Computed values

DFT (LDA) gives rs-Ga0.75Sc0.25N with 4.17 cation% La (fully relaxed, single Ga34Sc12La2N48 SQS) (remark: not checked against measurements) an a-axis lattice parameter of 4.389 Å.